Calculated properties

At the r2SCAN+rVV10 level, O2 adsorbed on bare Au(111) (coverage 0.86 per nm², intact) (remark: the real surface's reconstruction is left out) shows a min. nonbonded d(O···Au), O in adsorbate, Au in surface of 3.17 Å and a maximum adsorption-induced O–O bond length change of 0.003 Å.